Calculated properties

| formula | symmetry | method | result |
|---|---|---|---|
| Cd₃ZnS₄ | P4̄3m | DD-RSH-CAM with spin-orbit coupling | computed DD-RSH-CAM direct–fundamental gap difference Eg,dir − Eg 0.00 eV |
| TiTaN₂ | P4/mmm | r²SCAN | G-modulus 179 GPa; modulus of elasticity in tension 454 GPa |
| Ba₂₄CrSn₇O₄₀(112) | I4̄ | r²SCAN | surface energy γ 0.63 J/m² |
| Sr₃SiO₅ | P4/ncc | HSE | enthalpy of formation -3.04 eV/atom |